First-principles data

* Cd3ZnS2Te2 in R3m: DFT (r2SCAN) formation energy per atom -0.7 eV atom⁻¹
* TiNbS in P4/nmm: rev-vdW-DF2 formation energy per atom -1.0 eV atom⁻¹
* Hf4Mn2Ir4NiPtAl4 in I-42m: MACE-MPA-0 (machine-learned potential) formation energy per atom -0.8 eV atom⁻¹
* NaAlSiS4 in I-4: DFT (PBEsol) formation energy per atom -1.0 eV atom⁻¹
* MnPd2Li in Fm-3m: DFT (PBEsol) formation energy per atom -0.3 eV atom⁻¹
* Ag3Pd3Sn2 in R3m: DFT (r2SCAN) formation energy per atom -0.3 eV atom⁻¹
* V6CrGe in Pm-3: DFT (r2SCAN) formation energy per atom -0.2 eV atom⁻¹
* SrPtCuGa2 in P4/nmm: r2SCAN+D3(BJ)-ATM formation energy per atom -0.7 eV atom⁻¹
* BaSrAl4Te4Se4 in C222: MACE-MPA-0 (machine-learned potential) formation energy per atom -1.1 eV atom⁻¹
* Mn4Pd8MgZnBi2 in C2/m: DFT (r2SCAN) formation energy per atom -0.4 eV atom⁻¹
* LaAgAsF in P4/nmm: hybrid DFT (HSE06) formation energy per atom -2.1 eV atom⁻¹
* KAu2PSe4 in I222: DFT (r2SCAN) formation energy per atom -0.4 eV atom⁻¹